Calculated properties

At the r2SCAN+rVV10 level, P63/mmc La(0001) on Cmc21 Si2N2O(010) shows a shortest interatomic distance across the interface of 2.44 Å and an interface dipole of -0.89 eV.
According to r2SCAN, carbon substituted for germanium or silicon at the interface of Ge grown on Si(001) (areal density 0.84 × 10¹⁴ cm⁻²) has an energy change on moving the impurity from bulk silicon to the interface of -0.04 eV, an energy change on moving the impurity from bulk germanium to the interface of -0.39 eV and a shift in the band lineup of Ge with respect to Si of 0.00 eV.
According to r2SCAN+rVV10, a ZrSiS(001) (P4/nmm)/NiSi(001) (Pnma) junction has a work of separation of 1.21 J/m^2, a shortest interatomic distance across the interface of 2.27 Å and a Φ(ZrSiS) − Φ(NiSi) of 0.30 eV.
At the r2SCAN level, the AuCu–4H-SiC(000-1) interface shows an interface energy per unit area of 1.72 J/m^2.
According to r2SCAN with HSE06 band edges, ScZn12 on ZnO(10-10) (remark: this method failed its lab check) has a Schottky barrier height for electrons of -0.40 eV and a Schottky barrier height for holes of 2.90 eV.
According to r2SCAN+rVV10 with HSE06 band edges, Sb2Se3(101) (Pnma) grown on MgO(100) (Fm-3m) has a valence band offset Ev(Sb2Se3) − Ev(MgO) of 0.41 eV and a conduction band offset Ec(Sb2Se3) − Ec(MgO) of -4.95 eV.
At the r2SCAN+rVV10 with HSE06 band edges level, the Co(0001)/TiO2-terminated SrTiO3(001) interface shows a Schottky barrier height for electrons of 0.39 eV.
At the r2SCAN+rVV10 with HSE06 band edges level, La2BiO2(103) (I4/mmm) on AlInP2(100) (P-4m2) [zincblende (110)] (remark: this method failed a lab check: a barrier's change between two metals on one substrate) shows a Schottky barrier height for electrons of 1.25 eV and a Schottky barrier height for holes of 0.93 eV.
At the r2SCAN with HSE06 band edges level, the Ag3Sr–a-ZrO2 interface (remark: a learned potential made the glass; doubtful) shows a Schottky barrier height for holes of 4.371 eV.
At the r2SCAN+rVV10 with HSE06 band edges level, AlGaAs2(100) (P-4m2) [zincblende (110)] grown on BaGeF6(11-20) (R-3m) shows a valence band offset Ev(AlGaAs2) − Ev(BaGeF6) of 6.16 eV and a conduction band offset Ec(AlGaAs2) − Ec(BaGeF6) of -0.64 eV.
At the r2SCAN+rVV10 level, Cmce Ga(100) on I4/mmm In(101) shows a work of separation of 1.07 J/m^2, a shortest interatomic distance across the interface of 2.83 Å and a Φ(Ga) − Φ(In) of 0.43 eV.
At the HSE06 with spin–orbit coupling level, InAs/In0.25Ga0.75Sb on GaSb(001) shows a conduction band offset Ec(In0.25Ga0.75Sb) − Ec(InAs) of 0.789 eV, a valence band offset Ev(InAs) − Ev(In0.25Ga0.75Sb) of -0.652 eV, a theoretical bandgap of InAs of 0.263 eV and a theoretical bandgap of In0.25Ga0.75Sb of 0.400 eV.